Relaxed structures from a DFT study of Si on P's site at the Ga core of the 90° Shockley partial in GaP (F-43m)

They can include metastable forms and reference structures, such as a clean host or a free molecule. Learned potentials proposed many of the starting structures, and made any amorphous part.

The defect in the dipole's cell (Ga288P287Si, charge -1), relaxed in r2SCAN:
576
Lattice="18.8726 -18.9398 0.0166 21.1277 18.9398 -0.0294 0 0 15.4207" pbc="T T T"
Ga 21.847 -15.379 0.011
Ga 17.306 -12.218 0.01
P 10.561 -9.856 0.021
P 17.277 -9.854 0.007
Ga 19.507 -9.068 0.005
P 19.546 -6.705 0.005
P 26.159 -6.719 0.001
Ga 28.375 -5.965 0.021
Ga 8.272 -5.864 0.024
Ga 21.772 -5.914 0.002
P 28.439 -3.596 0.016
P 34.83 -3.648 -0.008
P 15.248 -3.531 0
P 21.901 -3.549 0
Ga 3.654 -2.755 0.013
P 17.841 -0.406 0.002
Ga 1.05 0.398 0.014
Ga 7.592 0.394 0.041
P 34.079 2.716 0.003
P 20.34 2.76 -0.004
P 13.812 2.878 -0.008
Ga 16.001 3.602 0.001
Ga 22.576 3.563 -0.007
Ga 36.307 3.566 -0.013
P 16.074 5.947 0.006
P 22.684 5.923 -0.003
P 29.432 5.866 0.033
Ga 18.277 6.719 -0.002
Ga 24.923 6.707 0.002
Ga 31.678 6.697 -0.001
P 11.668 9.046 -0.011
P 18.296 9.073 0.002
P 24.956 9.072 -0.002
Ga 13.876 9.808 0.026
Ga 20.504 9.867 -0.006
Ga 27.192 9.871 0.011
P 20.462 12.228 -0.01
P 27.166 12.238 -0.007
Ga 16.046 12.942 -0.007
Ga 22.678 13.021 -0.013
P 22.562 15.381 -0.023
Ga 18.12 16.149 -0.022
P 3.294 -0.4 0.065
Ga 29.415 3.479 0.088
P 13.85 12.156 0.068
Ga 30.658 -2.894 0.224
Ga 13.393 0.572 0.247
P 31.261 -0.601 0.749
Ga 11.159 0.56 1.299
P 33.326 -0.6 1.641
Si 11.769 -3.407 1.777
P 10.554 2.821 1.823
P 16.322 -16.17 1.934
Ga 18.542 -15.369 1.938
P 18.428 -13.012 1.934
P 25.041 -12.982 1.912
Ga 13.916 -12.246 1.938
Ga 20.647 -12.224 1.933
P 13.91 -9.866 1.932
P 20.613 -9.863 1.93
P 27.218 -9.862 1.915
Ga 16.153 -9.061 1.936
Ga 22.827 -9.07 1.93
Ga 29.438 -9.145 1.928
P 29.431 -6.808 1.935
P 16.195 -6.691 1.939
P 22.858 -6.711 1.928
P 9.452 -6.644 1.938
Ga 18.439 -5.91 1.934
Ga 25.073 -5.939 1.926
Ga 11.715 -5.79 1.859
P 25.17 -3.575 1.922
P 4.821 -3.526 1.948
P 18.576 -3.546 1.938
Ga 33.748 -2.922 1.932
Ga 27.381 -2.823 1.937
Ga 14.094 -2.686 1.898
Ga 20.819 -2.75 1.925
P 27.709 -0.462 1.867
P 21.15 -0.395 1.906
Ga 23.409 0.405 1.857
Ga 37.752 0.412 1.892
P 4.071 2.761 1.92
P 17.051 2.767 1.927
P 23.699 2.759 1.91
Ga 32.839 3.441 1.931
Ga 25.976 3.524 1.918
Ga 6.242 3.609 1.889
Ga 19.26 3.56 1.927
Ga 12.715 3.661 1.898
P 32.794 5.842 1.918
P 19.364 5.92 1.927
P 26.053 5.895 1.924
P 12.763 5.992 1.924
Ga 8.369 6.737 1.873
Ga 14.978 6.712 1.933
Ga 21.581 6.718 1.926
P 14.984 9.056 1.949
P 21.614 9.081 1.924
P 28.33 9.06 1.938
Ga 17.186 9.842 1.931
Ga 23.84 9.876 1.924
P 17.147 12.197 1.931
P 23.81 12.241 1.918
Ga 19.344 13.001 1.919
Ga 26.042 13.049 1.923
P 19.229 15.361 1.906
Ga 21.423 16.168 1.903
P 21.102 18.529 1.904
Ga 9.432 -9.021 1.951
Ga 31.626 -6.06 2.039
Ga 7.064 -2.69 1.977
P 14.665 -0.377 1.981
Ga 4.452 0.403 1.977
Ga 16.842 0.405 1.955
Ga 28.307 6.676 1.964
P 6.734 -0.33 2.094
P 30.491 2.657 2.067
P 31.586 -3.72 2.172
Ga 29.86 0.368 2.376
P 11.32 -0.346 3.538
Ga 26.602 0.386 3.746
Ga 34.298 0.389 3.715
Ga 26.116 -9.115 3.847
P 12.814 -6.642 3.826
P 21.897 -3.555 3.85
Ga 24.12 -2.767 3.845
Ga 10.76 -2.668 3.768
P 24.397 -0.408 3.82
P 36.592 -0.415 3.759
Ga 1.072 0.403 3.839
P 34.05 2.738 3.837
P 13.747 2.766 3.815
P 7.283 2.885 3.835
Ga 15.952 3.544 3.848
Ga 22.59 3.558 3.843
Ga 36.301 3.554 3.824
Ga 9.482 3.651 3.764
P 22.697 5.925 3.848
P 9.466 5.993 3.794
Ga 11.671 6.739 3.848
Ga 24.936 6.716 3.849
P 24.975 9.09 3.848
P 20.455 12.216 3.847
P 27.218 12.292 3.846
Ga 22.669 13.011 3.843
P 22.546 15.371 3.833
Ga 18.12 16.169 3.825
P 19.648 -16.176 3.863
Ga 21.857 -15.379 3.866
P 15.069 -13.024 3.861
P 21.746 -13.022 3.86
Ga 17.304 -12.226 3.86
Ga 23.95 -12.231 3.854
P 10.561 -9.863 3.871
P 17.278 -9.863 3.858
P 23.908 -9.877 3.855
Ga 19.508 -9.074 3.857
Ga 12.8 -9.018 3.859
P 26.117 -6.773 3.854
P 19.549 -6.712 3.856
Ga 28.336 -6.092 3.862
Ga 15.073 -5.86 3.863
Ga 21.772 -5.916 3.854
Ga 8.342 -5.763 3.863
P 28.331 -3.77 3.851
P 34.837 -3.622 3.876
P 15.197 -3.492 3.865
P 8.338 -3.353 3.892
Ga 3.631 -2.766 3.863
Ga 17.473 -2.743 3.869
P 3.296 -0.406 3.86
P 17.84 -0.391 3.914
Ga 13.529 0.384 3.878
Ga 20.087 0.401 3.867
P 27.076 2.716 3.871
P 20.353 2.761 3.85
P 16.047 5.906 3.859
P 29.427 5.861 3.918
Ga 18.257 6.693 3.853
Ga 31.68 6.686 3.855
P 11.664 9.076 3.856
P 18.284 9.052 3.855
Ga 13.884 9.799 3.884
Ga 20.494 9.855 3.852
Ga 27.217 9.906 3.856
P 13.867 12.137 3.925
Ga 16.046 12.959 3.865
Ga 29.401 3.474 3.985
Ga 30.445 -2.923 4.102
Ga 7.732 0.574 4.096
P 29.879 -0.614 4.645
Ga 9.955 0.582 5.163
P 27.805 -0.605 5.513
P 33.419 -0.466 5.69
Ga 37.727 0.401 5.699
P 10.519 2.832 5.684
Ga 12.723 3.573 5.747
Ga 8.373 6.729 5.737
P 21.114 18.54 5.731
P 16.301 -16.178 5.783
Ga 18.529 -15.38 5.789
P 18.42 -13.019 5.79
P 25.04 -12.983 5.794
Ga 13.951 -12.214 5.791
Ga 20.641 -12.232 5.788
P 20.607 -9.87 5.787
P 27.22 -9.864 5.775
P 13.931 -9.847 5.78
Ga 16.169 -9.055 5.785
Ga 22.82 -9.079 5.78
Ga 29.434 -9.124 5.802
Ga 9.445 -9.02 5.796
P 29.43 -6.784 5.81
P 16.209 -6.692 5.776
P 22.847 -6.722 5.783
P 9.453 -6.628 5.794
Ga 25.062 -5.964 5.782
Ga 18.452 -5.912 5.783
Ga 11.716 -5.805 5.769
P 4.784 -3.556 5.791
P 18.594 -3.553 5.782
P 25.136 -3.609 5.781
P 11.758 -3.415 5.796
Ga 27.344 -2.914 5.761
Ga 20.833 -2.754 5.782
Ga 33.73 -2.832 5.788
Ga 7.004 -2.707 5.779
Ga 14.086 -2.681 5.811
P 21.163 -0.4 5.787
Ga 4.293 0.396 5.819
Ga 16.683 0.399 5.83
Ga 23.389 0.417 5.767
P 4.065 2.765 5.782
P 17.025 2.756 5.782
P 23.684 2.769 5.779
Ga 19.249 3.544 5.774
Ga 32.92 3.547 5.804
Ga 6.247 3.607 5.784
Ga 25.947 3.554 5.774
P 12.752 5.931 5.763
P 19.357 5.91 5.78
P 26.046 5.919 5.784
P 32.844 5.912 5.78
Ga 14.962 6.69 5.788
Ga 21.578 6.706 5.775
Ga 28.299 6.706 5.819
P 14.978 9.041 5.809
P 21.61 9.07 5.777
P 28.332 9.086 5.792
Ga 17.184 9.827 5.783
Ga 23.836 9.862 5.775
P 17.152 12.18 5.781
P 23.8 12.225 5.77
Ga 19.344 13.006 5.772
Ga 26.029 13.027 5.767
P 19.228 15.37 5.757
Ga 21.425 16.176 5.758
Ga 31.635 -6.048 5.865
P 31.603 -3.705 5.949
P 6.477 -0.386 5.854
P 14.392 -0.325 5.938
P 30.686 2.704 5.927
Ga 31.283 0.41 6.23
P 9.793 -0.372 7.372
Ga 10.408 -2.667 7.62
P 24.551 -0.407 7.632
Ga 26.853 0.39 7.584
Ga 34.533 0.374 7.571
Ga 9.494 3.629 7.626
P 19.64 -16.177 7.718
Ga 21.847 -15.38 7.72
P 15.075 -13.015 7.721
P 21.749 -13.016 7.716
Ga 17.308 -12.219 7.72
Ga 23.946 -12.192 7.708
P 10.561 -9.852 7.729
P 17.279 -9.855 7.716
P 23.921 -9.84 7.709
Ga 19.51 -9.07 7.715
Ga 26.137 -9.074 7.701
Ga 12.807 -9.044 7.707
P 12.844 -6.67 7.683
P 19.548 -6.706 7.715
P 26.16 -6.718 7.711
Ga 28.375 -5.965 7.73
Ga 8.271 -5.87 7.723
Ga 15.104 -5.897 7.707
Ga 21.775 -5.915 7.713
P 28.44 -3.596 7.726
P 34.829 -3.648 7.702
P 8.173 -3.511 7.722
P 15.232 -3.537 7.703
P 21.905 -3.549 7.712
Ga 3.647 -2.756 7.726
Ga 17.5 -2.757 7.709
Ga 24.131 -2.755 7.704
P 17.838 -0.406 7.711
P 36.736 -0.423 7.657
Ga 1.048 0.398 7.724
Ga 20.066 0.403 7.695
P 27.113 2.736 7.676
P 34.079 2.715 7.713
P 7.333 2.775 7.693
P 20.339 2.76 7.706
P 13.813 2.885 7.702
Ga 16.004 3.603 7.709
Ga 22.576 3.563 7.704
Ga 36.308 3.564 7.698
P 16.074 5.948 7.716
P 22.685 5.923 7.708
P 29.433 5.869 7.743
P 9.461 5.971 7.662
Ga 11.673 6.707 7.689
Ga 18.278 6.719 7.709
Ga 24.924 6.707 7.713
Ga 31.68 6.697 7.709
P 11.667 9.048 7.7
P 18.295 9.073 7.713
P 24.957 9.073 7.709
Ga 13.875 9.808 7.737
Ga 20.504 9.867 7.705
Ga 27.194 9.871 7.719
P 20.461 12.228 7.701
P 27.166 12.238 7.704
Ga 16.046 12.942 7.704
Ga 22.677 13.02 7.698
P 22.557 15.38 7.69
Ga 18.119 16.149 7.688
P 3.292 -0.4 7.775
Ga 7.591 0.387 7.756
Ga 29.417 3.481 7.799
P 13.85 12.157 7.779
Ga 30.659 -2.894 7.934
Ga 13.391 0.581 7.937
P 31.261 -0.601 8.459
Ga 11.165 0.58 9.004
P 33.327 -0.6 9.351
P 11.776 -3.426 9.497
P 10.553 2.829 9.534
P 16.323 -16.173 9.643
Ga 18.542 -15.37 9.647
P 18.43 -13.013 9.644
P 25.04 -12.982 9.622
Ga 13.917 -12.249 9.648
Ga 20.648 -12.225 9.642
P 13.913 -9.865 9.641
P 20.615 -9.865 9.64
P 27.217 -9.859 9.626
Ga 16.158 -9.066 9.646
Ga 22.829 -9.07 9.64
Ga 29.438 -9.144 9.639
P 29.431 -6.808 9.646
P 16.199 -6.695 9.649
P 22.86 -6.712 9.638
P 9.453 -6.625 9.649
Ga 18.445 -5.913 9.644
Ga 25.075 -5.939 9.636
Ga 11.718 -5.811 9.582
P 25.173 -3.576 9.632
P 18.577 -3.548 9.648
Ga 33.748 -2.923 9.643
Ga 27.384 -2.823 9.647
Ga 14.129 -2.7 9.613
Ga 20.822 -2.749 9.635
P 27.71 -0.462 9.578
P 21.15 -0.394 9.617
Ga 23.411 0.407 9.568
Ga 37.751 0.41 9.602
P 4.07 2.762 9.63
P 17.044 2.758 9.637
P 23.7 2.76 9.621
Ga 32.839 3.44 9.642
Ga 25.978 3.527 9.629
Ga 6.242 3.609 9.598
Ga 19.255 3.554 9.637
Ga 12.717 3.664 9.609
P 32.795 5.842 9.629
P 19.361 5.916 9.637
P 26.057 5.9 9.634
P 12.763 5.994 9.635
Ga 8.367 6.741 9.584
Ga 14.978 6.712 9.644
Ga 21.579 6.716 9.636
P 21.613 9.08 9.635
P 28.337 9.071 9.648
Ga 17.186 9.842 9.642
Ga 23.84 9.875 9.635
P 17.146 12.196 9.641
P 23.81 12.24 9.629
Ga 19.343 13.001 9.63
Ga 26.042 13.048 9.634
P 19.225 15.36 9.616
Ga 21.418 16.168 9.614
P 21.1 18.529 9.614
Ga 9.445 -9.018 9.662
Ga 31.626 -6.059 9.749
P 4.82 -3.527 9.658
Ga 7.06 -2.687 9.69
P 14.638 -0.383 9.688
Ga 4.446 0.404 9.687
Ga 16.835 0.391 9.663
Ga 28.312 6.682 9.675
P 14.983 9.056 9.66
P 6.729 -0.33 9.806
P 30.491 2.657 9.777
P 31.586 -3.719 9.882
Ga 29.861 0.368 10.087
P 11.316 -0.349 11.231
Ga 34.298 0.388 11.426
P 12.817 -6.631 11.544
Ga 10.772 -2.65 11.477
P 24.398 -0.408 11.53
P 36.592 -0.415 11.47
Ga 1.068 0.403 11.548
Ga 26.603 0.387 11.456
P 34.05 2.737 11.547
P 13.744 2.761 11.525
P 7.28 2.889 11.546
Ga 36.302 3.551 11.533
Ga 9.478 3.656 11.476
P 9.465 5.997 11.504
P 22.543 15.37 11.541
Ga 18.119 16.169 11.536
P 19.648 -16.175 11.573
Ga 21.856 -15.379 11.577
P 15.072 -13.029 11.568
P 21.745 -13.021 11.571
Ga 17.305 -12.228 11.57
Ga 23.95 -12.23 11.564
P 10.562 -9.861 11.583
P 17.281 -9.864 11.568
P 23.908 -9.877 11.565
Ga 19.511 -9.076 11.567
Ga 26.116 -9.114 11.558
Ga 12.799 -9.02 11.562
P 26.118 -6.773 11.565
P 19.552 -6.714 11.566
Ga 28.337 -6.092 11.573
Ga 15.084 -5.871 11.576
Ga 21.774 -5.917 11.563
Ga 8.344 -5.764 11.586
P 28.331 -3.77 11.562
P 21.901 -3.556 11.558
P 34.836 -3.622 11.587
P 15.184 -3.502 11.585
P 8.357 -3.354 11.586
Ga 3.626 -2.765 11.573
Ga 24.123 -2.767 11.554
Ga 17.473 -2.742 11.574
P 3.292 -0.406 11.57
P 17.832 -0.392 11.625
Ga 13.527 0.379 11.602
Ga 20.084 0.401 11.576
P 27.077 2.717 11.581
P 20.35 2.76 11.561
Ga 15.95 3.539 11.56
Ga 22.59 3.558 11.553
P 16.045 5.903 11.569
P 22.697 5.925 11.558
P 29.428 5.862 11.629
Ga 11.671 6.739 11.56
Ga 18.255 6.691 11.564
Ga 24.937 6.717 11.56
Ga 31.681 6.685 11.566
P 11.664 9.077 11.567
P 18.283 9.05 11.565
P 24.977 9.091 11.559
Ga 13.883 9.799 11.595
Ga 20.493 9.854 11.562
Ga 27.22 9.908 11.569
P 13.867 12.137 11.636
P 20.454 12.215 11.557
P 27.221 12.294 11.557
Ga 16.046 12.959 11.575
Ga 22.668 13.011 11.553
Ga 29.402 3.475 11.695
Ga 30.446 -2.923 11.813
Ga 7.727 0.579 11.804
P 29.88 -0.615 12.355
Ga 9.945 0.578 12.874
P 27.805 -0.605 13.223
P 33.419 -0.466 13.401
Ga 37.727 0.401 13.41
P 10.52 2.828 13.386
Ga 8.373 6.729 13.449
P 21.114 18.54 13.442
P 16.301 -16.178 13.494
Ga 18.529 -15.38 13.499
P 18.42 -13.019 13.501
P 25.039 -12.98 13.504
Ga 13.953 -12.218 13.494
Ga 20.641 -12.232 13.499
P 13.933 -9.853 13.48
P 20.607 -9.87 13.498
P 27.22 -9.864 13.486
Ga 16.17 -9.056 13.493
Ga 22.82 -9.079 13.491
Ga 29.434 -9.124 13.513
Ga 9.445 -9.02 13.513
P 29.43 -6.784 13.521
P 16.211 -6.693 13.491
P 22.846 -6.722 13.494
P 9.453 -6.629 13.511
Ga 25.061 -5.963 13.493
Ga 18.453 -5.913 13.492
Ga 11.717 -5.809 13.498
P 4.788 -3.554 13.49
P 18.596 -3.553 13.485
P 25.136 -3.609 13.492
P 11.752 -3.421 13.479
Ga 27.344 -2.914 13.471
Ga 20.834 -2.754 13.486
Ga 33.73 -2.832 13.5
Ga 7.01 -2.702 13.495
Ga 14.079 -2.69 13.543
P 21.162 -0.4 13.495
Ga 4.291 0.396 13.527
Ga 16.679 0.396 13.548
Ga 23.388 0.417 13.476
P 4.064 2.766 13.492
P 17.023 2.753 13.493
P 23.684 2.769 13.488
Ga 19.248 3.543 13.486
Ga 32.92 3.546 13.514
Ga 6.244 3.611 13.495
Ga 12.724 3.57 13.46
Ga 25.947 3.554 13.484
P 12.752 5.929 13.473
P 19.356 5.909 13.49
P 26.046 5.919 13.495
P 32.844 5.911 13.49
Ga 14.961 6.689 13.499
Ga 21.578 6.706 13.486
Ga 28.298 6.706 13.53
P 14.978 9.04 13.518
P 21.61 9.07 13.487
P 28.332 9.086 13.504
Ga 17.184 9.826 13.493
Ga 23.836 9.862 13.486
P 17.152 12.18 13.492
P 23.801 12.225 13.479
Ga 19.344 13.006 13.482
Ga 26.03 13.029 13.48
P 19.228 15.37 13.467
Ga 21.425 16.176 13.469
Ga 31.634 -6.048 13.575
P 6.474 -0.382 13.561
P 30.685 2.704 13.637
P 31.603 -3.705 13.66
P 14.388 -0.332 13.656
Ga 31.283 0.41 13.941
P 9.781 -0.363 15.068
P 24.55 -0.407 15.342
Ga 26.852 0.389 15.294
Ga 34.533 0.375 15.282
Ga 9.496 3.62 15.335
P 19.64 -16.177 15.429
P 15.073 -13.013 15.43
P 21.749 -13.016 15.427
Ga 23.946 -12.191 15.42
P 23.921 -9.84 15.421
Ga 12.811 -9.053 15.407
Ga 26.137 -9.075 15.412
P 12.848 -6.696 15.393
Ga 15.095 -5.89 15.419
P 8.166 -3.505 15.419
Ga 17.501 -2.76 15.413
Ga 24.129 -2.755 15.414
Ga 10.408 -2.653 15.357
P 36.736 -0.422 15.369
Ga 20.066 0.402 15.404
P 27.112 2.735 15.386
P 7.33 2.779 15.402
P 9.462 5.965 15.37
Ga 11.673 6.705 15.399
